anation of [Fe(H$_{2}$O)$_{6}$]³⁺ by NO$_{2}$⁻ in aqueous medium to yield [Fe(NO$_{2}$)(H$_{2}$O)$_{5}$]²⁺ and H$_{2}$O, ligand, in any protonation state: nitrite
functional: ωB97M-V/C-PCM//B3LYP-D4 with no outer waters
remark: the same calculation in ωB97M-V/SMD missed its lab check
log10 of the binding constant at 25 °C: 14.6

reaction [Co(C$_{3}$H$_{4}$N$_{2}$)(H$_{2}$O)$_{5}$]²⁺ + C$_{3}$H$_{4}$N$_{2}$ ⇌ [Co(C$_{3}$H$_{4}$N$_{2}$)$_{2}$(H$_{2}$O)$_{4}$]²⁺ + H$_{2}$O in aqueous solution, ligand, in any protonation state: pyrazole
functional: r2SCAN-D4/SMD//B3LYP-D4 with 12 explicit outer waters
remark: the same calculation in ωB97M-V/SMD missed its lab check; the method's mean absolute error on like measurements is 1.9 log units
log10 of the binding constant at 25 °C: 4.3

complexation equilibrium [Sn(H$_{2}$O)$_{5}$]²⁺ + C$_{6}$H$_{4}$N$_{3}$⁻ ⇌ [Sn(C$_{6}$H$_{5}$N$_{3}$)(OH)(H$_{2}$O)$_{2}$]⁺ + 2 H$_{2}$O in water, ligand, in any protonation state: benzotriazole
functional: LC-ωPBE-D3(BJ)/SMD//B3LYP-D4 with no outer waters
remark: the same calculation in ωB97M-V/SMD missed its lab check; the method's mean absolute error on like measurements is 8.8 log units
log10 of the binding constant at 25 °C: 13.2

the aqueous equilibrium [Ga(H2O)6]³⁺ + CN⁻ ⇌ [Ga(CN)(H2O)5]²⁺ + H2O, ligand, in any protonation state: cyanide
functional: ωB97M-V/SMD//B3LYP-D4 with 12 explicit outer waters plus a DLPNO-CCSD(T) correction found without them
remark: the same calculation in ωB97M-V/SMD missed its lab check; the method's mean absolute error on like measurements is 2.3 log units
log10 of the binding constant at 25 °C: 9.5

reaction [Zn(H$_{2}$O)$_{6}$]²⁺ + C$_{5}$H$_{5}$N ⇌ [Zn(C$_{5}$H$_{5}$N)(H$_{2}$O)$_{5}$]²⁺ + H$_{2}$O in aqueous solution, ligand, in any protonation state: pyridine
functional: r2SCAN-D4/SMD//B3LYP-D4 with 12 explicit outer waters
remark: the same calculation in ωB97M-V/SMD missed its lab check; the method's mean absolute error on like measurements is 1.9 log units
log10 of the binding constant at 25 °C: 3.1

the aqueous equilibrium [Zn(C2O4)(H2O)4] + C2O4²⁻ ⇌ [Zn(C2O4)2(H2O)]²⁻ + 3 H2O, ligand, in any protonation state: oxalate
functional: ωB97M-V/C-PCM//B3LYP-D4 with no outer waters
remark: the same calculation in ωB97M-V/SMD missed its lab check
log10 of the binding constant at 25 °C: 16.6

formation of [In(H$_{3}$SiO$_{4}$)$_{2}$(H$_{2}$O)$_{4}$]⁺ from [In(H$_{3}$SiO$_{4}$)(H$_{2}$O)$_{5}$]²⁺ and H$_{3}$SiO$_{4}$⁻ with release of H$_{2}$O in aqueous solution, ligand, in any protonation state: silicate
functional: ωB97M-V/SMD//B3LYP-D4 with no outer waters
remark: this method missed its lab check; the method's mean absolute error on like measurements is 8.1 log units
log10 of the binding constant at 25 °C: 14.5
standard Gibbs energy of reaction at 25 °C: -82.8 kJ/mol

complexation equilibrium [Cu(H$_{2}$O)$_{6}$]²⁺ + C$_{2}$H$_{4}$NO$_{2}$⁻ ⇌ [Cu(C$_{2}$H$_{4}$NO$_{2}$)(H$_{2}$O)$_{3}$]⁺ + 3 H$_{2}$O in water, ligand, in any protonation state: acetohydroxamate
functional: r2SCAN-D4/SMD//B3LYP-D4 with no outer waters
remark: the same calculation in ωB97M-V/SMD missed its lab check; the method's mean absolute error on like measurements is 8.8 log units
log10 of the binding constant at 25 °C: 23.4

replacement of H$_{2}$O in [AuBr$_{3}$(H$_{2}$O)] by Br⁻ to form [AuBr$_{4}$]⁻ in aqueous solution
functional: PBE0-D3(BJ)/SMD//B3LYP-D4 with no outer waters
remark: the same calculation in ωB97M-V/SMD missed its lab check; the method's mean absolute error on like measurements is 8.8 log units
log10 of the binding constant at 25 °C: 16.7

the aqueous equilibrium [Ga(H2O)6]³⁺ + C3H3NS ⇌ [Ga(C3H3NS)(H2O)5]³⁺ + H2O, ligand, in any protonation state: thiazole
functional: LC-ωPBE-D3(BJ)/SMD//B3LYP-D4 with no outer waters
remark: the same calculation in ωB97M-V/SMD missed its lab check; the method's mean absolute error on like measurements is 8.8 log units
log10 of the binding constant at 25 °C: 3.6

reaction of [Zn(H$_{2}$O)$_{6}$]²⁺ with S$_{2}$O$_{3}$²⁻ in water to give [Zn(S$_{2}$O$_{3}$)(H$_{2}$O)$_{5}$] and H$_{2}$O, ligand, in any protonation state: thiosulfate
functional: LC-ωPBE-D3(BJ)/SMD//B3LYP-D4 with no outer waters
remark: the same calculation in ωB97M-V/SMD missed its lab check; the method's mean absolute error on like measurements is 8.8 log units
log10 of the binding constant at 25 °C: 11.8

the aqueous equilibrium [Y(H2O)8]³⁺ + H2PO4⁻ ⇌ [Y(H2PO4)(H2O)7]²⁺ + H2O, ligand, in any protonation state: phosphate
functional: PBE0-D3(BJ)/SMD//B3LYP-D4 with 12 explicit outer waters
remark: the same calculation in ωB97M-V/SMD missed its lab check; the method's mean absolute error on like measurements is 2.2 log units
log10 of the binding constant at 25 °C: 3.9

the aqueous equilibrium [Co(H2O)6]²⁺ + CH2N5⁻ ⇌ [Co(CH2N5)(H2O)5]⁺ + H2O, ligand, in any protonation state: 5-aminotetrazolate
functional: ωB97M-V/SMD//B3LYP-D4 with no outer waters
remark: this method missed its lab check; the method's mean absolute error on like measurements is 8.1 log units
log10 of the binding constant at 25 °C: 5.3
standard Gibbs energy of reaction at 25 °C: -30.0 kJ/mol

ligand exchange [Sn(H$_{2}$O)$_{5}$]²⁺ + C$_{2}$H$_{6}$O$_{7}$P$_{2}$²⁻ ⇄ [Sn(C$_{2}$H$_{6}$O$_{7}$P$_{2}$)(H$_{2}$O)$_{3}$]⁰ + 2 H$_{2}$O in aqueous medium, ligand, in any protonation state: 1-hydroxyethane-1,1-diphosphonate
functional: ωB97M-V/C-PCM//B3LYP-D4 with no outer waters
remark: the same calculation in ωB97M-V/SMD missed its lab check
log10 of the binding constant at 25 °C: 29.8

aqueous complexation equilibrium Cu(H$_{2}$O)$_{4}$⁺ + CH$_{4}$N$_{2}$O = Cu(CH$_{4}$N$_{2}$O)(H$_{2}$O)$_{2}$⁺ + 2 H$_{2}$O, ligand, in any protonation state: urea
functional: LC-ωPBE-D3(BJ)/SMD//B3LYP-D4 with no outer waters
remark: the same calculation in ωB97M-V/SMD missed its lab check; the method's mean absolute error on like measurements is 8.8 log units
log10 of the binding constant at 25 °C: 2.2

reaction [In(H$_{2}$O)$_{6}$]³⁺ + C$_{2}$H$_{4}$NO$_{2}$⁻ ⇌ [In(C$_{2}$H$_{4}$NO$_{2}$)(H$_{2}$O)$_{4}$]²⁺ + 2 H$_{2}$O in aqueous solution, ligand, in any protonation state: acetohydroxamate
functional: PBE0-D3(BJ)/SMD//B3LYP-D4 with no outer waters
remark: the same calculation in ωB97M-V/SMD missed its lab check; the method's mean absolute error on like measurements is 8.8 log units
log10 of the binding constant at 25 °C: 23.2

the aqueous equilibrium [Zn(H2O)6]²⁺ + C3H6NO2⁻ ⇌ [Zn(C3H6NO2)(H2O)4]⁺ + 2 H2O, ligand, in any protonation state: L-alaninate
functional: DLPNO-CCSD(T)/CBS//B3LYP-D4 plus ωB97M-V/SMD solvation with no outer waters
remark: the same calculation in ωB97M-V/SMD missed its lab check; the method's mean absolute error on like measurements is 9.5 log units
log10 of the binding constant at 25 °C: 13.8

reaction [Ag(H$_{2}$O)$_{5}$]⁺ + C$_{5}$H$_{7}$O$_{2}$⁻ ⇌ [Ag(C$_{5}$H$_{7}$O$_{2}$)(H$_{2}$O)] + 4 H$_{2}$O in aqueous solution, ligand, in any protonation state: acetylacetonate
functional: LC-ωPBE-D3(BJ)/SMD//B3LYP-D4 with no outer waters
remark: the same calculation in ωB97M-V/SMD missed its lab check; the method's mean absolute error on like measurements is 8.8 log units; a structure keeps a stray imaginary mode
log10 of the binding constant at 25 °C: 11.8

the aqueous equilibrium [Mo(H2O)6]³⁺ + F⁻ ⇌ [MoF(H2O)5]²⁺ + H2O
functional: ωB97M-V/C-PCM//B3LYP-D4 with no outer waters
remark: the same calculation in ωB97M-V/SMD missed its lab check
log10 of the binding constant at 25 °C: 27.3

anation of [In(H$_{2}$O)$_{6}$]³⁺ by NO$_{3}$⁻ in aqueous medium to yield [In(NO$_{3}$)(H$_{2}$O)$_{5}$]²⁺ and H$_{2}$O, ligand, in any protonation state: nitrate
functional: PBE0-D3(BJ)/SMD//B3LYP-D4 with no outer waters
remark: the same calculation in ωB97M-V/SMD missed its lab check; the method's mean absolute error on like measurements is 8.8 log units
log10 of the binding constant at 25 °C: 2.7

reaction [Fe(H$_{2}$O)$_{6}$]³⁺ + C$_{6}$H$_{4}$NO$_{2}$⁻ ⇌ [Fe(C$_{6}$H$_{4}$NO$_{2}$)(H$_{2}$O)$_{4}$]²⁺ + 2 H$_{2}$O in aqueous solution, ligand, in any protonation state: picolinate
functional: r2SCAN-D4/SMD//B3LYP-D4 with 12 explicit outer waters
remark: the same calculation in ωB97M-V/SMD missed its lab check; the method's mean absolute error on like measurements is 1.9 log units
log10 of the binding constant at 25 °C: 9.8

the aqueous equilibrium [In(H2O)6]³⁺ + CH3S⁻ ⇌ [In(CH3S)(H2O)5]²⁺ + H2O, ligand, in any protonation state: methanethiolate
functional: ωB97M-V/SMD//B3LYP-D4 with no outer waters
remark: this method missed its lab check; the method's mean absolute error on like measurements is 8.1 log units
log10 of the binding constant at 25 °C: 25.2
standard Gibbs energy of reaction at 25 °C: -143.8 kJ/mol

anation of [Ru(H$_{2}$O)$_{6}$]³⁺ by C$_{4}$H$_{4}$NO$_{2}$⁻ in aqueous medium to yield [Ru(C$_{4}$H$_{4}$NO$_{2}$)(H$_{2}$O)$_{5}$]²⁺ and H$_{2}$O, ligand, in any protonation state: succinimidate
functional: r2SCAN-D4/SMD//B3LYP-D4 with 12 explicit outer waters
remark: the same calculation in ωB97M-V/SMD missed its lab check; the method's mean absolute error on like measurements is 1.9 log units; a structure keeps a stray imaginary mode
log10 of the binding constant at 25 °C: 15.3

the aqueous equilibrium [Al(H2O)6]³⁺ + C2H3O2⁻ ⇌ [Al(C2H3O2)(H2O)5]²⁺ + H2O, ligand, in any protonation state: acetate
functional: ωB97M-V/SMD//B3LYP-D4 with 12 explicit outer waters plus a DLPNO-CCSD(T) correction found without them
remark: the same calculation in ωB97M-V/SMD missed its lab check; the method's mean absolute error on like measurements is 2.3 log units
log10 of the binding constant at 25 °C: 3.9

[Fe(H$_{2}$O)$_{6}$]³⁺(aq) + C$_{4}$H$_{5}$NO$_{4}$²⁻(aq) ⇌ [Fe(C$_{4}$H$_{5}$NO$_{4}$)(H$_{2}$O)$_{3}$]⁺(aq) + 3 H$_{2}$O, ligand, in any protonation state: L-aspartate
functional: ωB97M-V/SMD//B3LYP-D4 with 12 explicit outer waters
remark: this method missed its lab check; the method's mean absolute error on like measurements is 1.8 log units
log10 of the binding constant at 25 °C: 14.6
standard Gibbs energy of reaction at 25 °C: -83.3 kJ/mol

replacement of H$_{2}$O in [BiCl$_{3}$(H$_{2}$O)$_{3}$] by Cl⁻ to form [BiCl$_{4}$(H$_{2}$O)$_{2}$]⁻ in aqueous solution
functional: ωB97M-V/SMD//B3LYP-D4 with no outer waters
remark: this method missed its lab check; the method's mean absolute error on like measurements is 8.1 log units
log10 of the binding constant at 25 °C: 6.7
standard Gibbs energy of reaction at 25 °C: -38.4 kJ/mol

aqueous equilibrium [Ce(H2O)8]³⁺ + NH3 ⇌ [Ce(NH3)(H2O)8]³⁺
functional: PBE0-D3(BJ)/SMD//B3LYP-D4 with 12 explicit outer waters
remark: the same calculation in ωB97M-V/SMD missed its lab check; the method's mean absolute error on like measurements is 2.2 log units
log10 of the binding constant at 25 °C: 1.6

complexation equilibrium [Sr(H$_{2}$O)$_{9}$]²⁺ + H$_{2}$PO$_{4}$⁻ ⇌ [Sr(H$_{2}$PO$_{4}$)(H$_{2}$O)$_{7}$]⁺ + 2 H$_{2}$O in water, ligand, in any protonation state: phosphate
functional: r2SCAN-D4/SMD//B3LYP-D4 with no outer waters
remark: the same calculation in ωB97M-V/SMD missed its lab check; the method's mean absolute error on like measurements is 8.8 log units
log10 of the binding constant at 25 °C: 3.1

ligand exchange [Cu(H$_{2}$O)$_{6}$]²⁺ + C$_{3}$H$_{2}$O$_{4}$²⁻ ⇄ [Cu(C$_{3}$H$_{2}$O$_{4}$)(H$_{2}$O)$_{3}$]⁰ + 3 H$_{2}$O in aqueous medium, ligand, in any protonation state: malonate
functional: PBE0-D3(BJ)/SMD//B3LYP-D4 with 12 explicit outer waters
remark: the same calculation in ωB97M-V/SMD missed its lab check; the method's mean absolute error on like measurements is 2.2 log units
log10 of the binding constant at 25 °C: 11.7

formation of [Al(H$_{3}$SiO$_{4}$)$_{2}$(H$_{2}$O)$_{4}$]⁺ from [Al(H$_{3}$SiO$_{4}$)(H$_{2}$O)$_{5}$]²⁺ and H$_{3}$SiO$_{4}$⁻ with release of H$_{2}$O in aqueous solution, ligand, in any protonation state: silicate
functional: PBE0-D3(BJ)/SMD//B3LYP-D4 with no outer waters
remark: the same calculation in ωB97M-V/SMD missed its lab check; the method's mean absolute error on like measurements is 8.8 log units
log10 of the binding constant at 25 °C: 17.4

anation of [Co(H$_{2}$O)$_{6}$]³⁺ by CH$_{2}$N$_{5}$⁻ in aqueous medium to yield [Co(CH$_{2}$N$_{5}$)(H$_{2}$O)$_{5}$]²⁺ and H$_{2}$O, ligand, in any protonation state: 5-aminotetrazolate
functional: ωB97M-V/SMD//B3LYP-D4 with no outer waters
remark: this method missed its lab check; the method's mean absolute error on like measurements is 8.1 log units; a ligand is largely a radical, so the oxidation state is only formal
log10 of the binding constant at 25 °C: 27.0
standard Gibbs energy of reaction at 25 °C: -154.1 kJ/mol

[Ga(H$_{2}$O)$_{6}$]³⁺(aq) + C$_{2}$H$_{2}$O$_{2}$S²⁻(aq) ⇌ [Ga(C$_{2}$H$_{2}$O$_{2}$S)(H$_{2}$O)$_{4}$]⁺(aq) + 2 H$_{2}$O, ligand, in any protonation state: thioglycolate
functional: PBE0-D3(BJ)/SMD//B3LYP-D4 with 12 explicit outer waters
remark: the same calculation in ωB97M-V/SMD missed its lab check; the method's mean absolute error on like measurements is 2.2 log units
log10 of the binding constant at 25 °C: 15.8